Computed values

At the PBE level, Pd-site Co in ullmannite-type PdSbTe (on 1 of 8 sublattice sites) shows a substitutional energy of 0.63 eV. At the LDA+U level, Ti2TaVO8 in P1 (remark: doubtful: it includes the strain energy of another functional's geometry) shows an E_mix (ref. TiVO₄ and TiTaO₄, both Pc) of -87.61 meV/atom. According to vdW-DF2, a neutral missing Hf atom in HfMoC in Pnma (vs. pure elements, 24 atoms/cell) (remark: doubtful: it includes the strain energy of another functional's geometry) has an E_form of 2.88 eV. According to PBEsol, the (100) ordered Sn₀.₅Ge₀.₅O₂ surface in Cmmm (12.9 Å thick layer) has an E_vac − E_VBM of 7.99 eV. According to r2SCAN, ordered In₀.₅Al₀.₅N in P3m1 has a cell length a of 3.316 Å, a unit cell dimension c of 10.87 Å, a crystal density of 5.447 g/cm3, an avg. NN distance rNN of 1.970 Å and a smallest interatomic separation of 1.864 Å. At the HSE06@PBE level, ordered Ga₀.₇₅Al₀.₂₅As in Cm shows a calculated min. direct gap of 1.115 eV. Measurements on Ga0.75Al0.25As (alloy, F-43m) find a band gap of 1.81 eV (film, 300 K, direct, reflectivity). According to PBE, the (110) surface of stishovite (SiO2) in P42/mnm (11.9 Å film) has an EA of 4.13 eV. When SiO2 (phase not stated) is measured, the electron affinity is 0.9 eV. According to PW91, the (112̄0) CuPt-ordered In₀.₅Ga₀.₅As surface (4.2 Å thick layer) (remark: doubtful: it includes the strain energy of another functional's geometry) has an E_surf of 0.37 J/m2. According to PET-OMAD-S (machine-learned potential), Ti₂NbRu₃ in Cmmm has a formation energy from the elements of -0.56 eV per atom. At the PBEsol level, the (101̄0) ordered Sc₀.₅Ga₀.₅N surface in R3̄m (4.5 Å thick layer) shows an avg. NN distance rNN of 1.930 Å, a film thickness (nucleus to nucleus) of 4.410 Å and a smallest interatomic separation of 1.753 Å. At the r2SCAN level, a neutral missing Ba atom in Ba₂LaTaO₆ in R3̄ (vs. pure elements, 30 atoms/cell) shows an E_form of 9.24 eV. At the PBE level, Sc3AlGa2N6 in C2/m (remark: doubtful: it includes the strain energy of another functional's geometry) shows an E_mix (ref. ScAlN₂ and ScGaN₂, both P4/mmm) of -2.170 meV/atom.